tetragonal NiRuSi4 (P4/mmm, #123) was studied in LDA (remark: without LO-TO splitting), where its top zone-centre optical mode equals 408 1/cm.